* RbGaC₉Te₂ [Fmmm, #69]: DFT (r2SCAN) formation energy -0.22 eV/atom
* MgBeTe2 [I-42d], interstitial H: the study of a defect (r2SCAN+rVV10, against HSE06's band edges) formation energy of the defect with the Fermi level at mid-gap, under growth conditions that favour it 1.53 eV